First-principles data

TaV2MoO6 (R3), at 7.5 GPa by MS1 (remark: doubtful) → largest spin moment on one atom 2.318 μB
orthorhombic Cs2AuAs (Cmcm, orthorhombic), +0.75% (001) biaxial strain by AM05 → volume 37.0 Å³/atom
cubic IrPdZnGa (F-43m, cubic) by MACE-MPA-0 (machine-learned potential) → bulk modulus 182 GPa
trigonal ZnIn2GeO6 (P-3m1, trigonal) by HSE06+D3(BJ) (remark: doubtful: it includes the strain energy of another functional's geometry) → formation energy -1.31 eV/atom
NiAs-type titanium(II) selenide (P63/mmc, hexagonal), +1% (11-20) biaxial strain by DFT (LDA) → density of states within about 0.2 eV of the Fermi level 0.649 states/eV per atom, energy relative to the unstrained cell 2.403 meV/atom, mean in-plane stress, positive in tension 2.499 GPa
ZnAlGaSe4 (I-4) by PET-OMAD-S (machine-learned potential) → volume 23.5 Å³/atom
tetragonal Cs2NiF5 (P4/mmm, tetragonal), uniaxial strain ∥ [001]: -3.6% by DFT-HSE06 → mean transverse strain 1.248 %
hexagonal KAcTe2 (P63/mmc, hexagonal) by r²SCAN+D4+SOC → volume 41.4 Å³/atom
rhombohedral CdHg4SeTe4 (R3m, rhombohedral), +1.5% (11-20) biaxial strain by SevenNet-l3i5 (machine-learned potential) → volume 36.2 Å³/atom
Ru2Ga3 (I4/mmm), +1.5% uniaxial strain along [100] by r²SCAN+D3(BJ)-ATM+SOC → volume 13.7 Å³/atom
rhombohedral Rb4NaH5 (R-3m, rhombohedral) by PET-MAD-S 1.6+D3(BJ) (machine-learned potential) → elastic constant C44 14.79 GPa, Poisson's ratio (Hill average) 0.248, longitudinal speed of sound in a polycrystal 3.102 km/s, transverse speed of sound in a polycrystal 1.795 km/s, elastic Debye temperature 207.8 K
monoclinic MgZn2Ge3As6 (C2, monoclinic), in the Zn2CdGe3As6 lattice by DFT-PBEsol (remark: without LO-TO splitting) → highest zone-center phonon frequency 323 cm-1
rhombohedral Al5N2P3 (R3m, rhombohedral) by N12-SX → calculated band gap 0.95 eV
tetragonal SrCa2Si (P4/mmm, tetragonal), in the SrCa2Ga lattice by OFR2 → calculated band gap 0.00 eV
Ba3As2 (P-3m1) by r²SCAN0 (remark: doubtful) → calculated band gap 1.60 eV
NiIr2 (P-3m1) by DFT-HSE06 (remark: doubtful: it includes the strain energy of another functional's geometry) → formation energy 0.05 eV/atom